Crystal  Symmetry  System  Method  Remark  Result  measured
BaMnSO  P2₁/m, monoclinic  -  AM05  -  highest spin magnetic moment among all atomic sites 3.746 Bohr magnetons  -
GaAl₆BN₈  P-4m2, tetragonal  biaxial ε_∥ = +1%, (001) plane  PET-OMat-S (machine-learned potential)  -  ΔE vs. the undeformed cell 1.955 meV/atom; average in-plane stress (σ_xx + σ_yy)/2 (tensile > 0) 3.052 GPa  -
ZrAgGa  P-6m2, hexagonal  -  PET-OMAD-S (machine-learned potential)  -  frequency of the lowest Γ-point optical mode (negative values denote imaginary frequencies) 80.85 cm⁻¹  -
Heusler VNi₂Sn  -  -  LDA  -  ΔE_f -0.16 eV/atom  -
3R-TaSe2  R3m  at 6 GPa  r2SCAN+rVV10  -  near-Fermi-level density of states (DOS, window half-width ≈ 0.2 eV) 0.732 states/eV per atom; Fermi velocity averaged over the Fermi surface 3.026 10⁵ m/s  -
LaZn₄Si₃  P4/mmm, tetragonal  -  r2SCAN+SOC  -  near-Fermi-level density of states (DOS, window half-width ≈ 0.2 eV) 0.201 states/eV per atom  -
gamma-TiAl  -  uniaxial [001] strain of -1%  LDA  -  calculated energy band gap 0.00 eV  unstrained TiAl (phase not stated): band gap 0 eV (metallic, no gap)
ZnCu  P-6m2, hexagonal  -  vdW-DF2  -  near-Fermi-level density of states (DOS, window half-width ≈ 0.2 eV) 0.326 states/eV per atom; Fermi velocity averaged over the Fermi surface 11.32 10⁵ m/s; Drude ħω_p (rms average over x, y and z) 9.141 eV; unscreened plasma energy in the basal plane 9.119 eV; ω_p ∥ c 9.184 eV; orientation-averaged ρλ product 7.214 10⁻¹⁶ Ω m²  -
Cd₃AsBr₃  Pm, monoclinic  -  PBEsol  -  ΔE_f -0.63 eV/atom  -
Ba2HfZrO6  P4/mmm  -1.6% biaxial strain in the (001) plane  PBEsol  -  volume per atom 14.2 Å3/atom  -
CuHgInTe3  Cm  -  r2SCAN  -  volume per atom 32.0 Å3/atom  -
TaPt  Pmma, orthorhombic  -  HSE06  -  Fermi velocity averaged over the Fermi surface 4.712 10⁵ m/s; Hill shear modulus 91.53 GPa; Hill Young's modulus E_H 246.6 GPa; polycrystalline Poisson's ratio ν (Hill average) 0.347; longitudinal sound velocity v_l (polycrystalline) 4.487 km s⁻¹; transverse acoustic velocity v_T in polycrystalline form 2.172 km s⁻¹  -
Hf2V3Co  R-3m  -  r2SCAN  -  bulk resistivity × MFP, c direction 17.32 10⁻¹⁶ Ω m²  -
LiZrAsO₅  C2/c, monoclinic  -  r2SCAN+rVV10  doubtful  direction-averaged hole mass m_h (harmonic mean) 0.750 mₑ  -
In₂Mg  I4/mcm, tetragonal  -  r2SCAN+D3(BJ)-ATM  -  near-Fermi-level density of states (DOS, window half-width ≈ 0.2 eV) 0.392 states/eV per atom  -
Cu₂CdSnTe₂S₂  Fmm2, orthorhombic  -  PBEsol  -  bulk modulus 60 GPa  -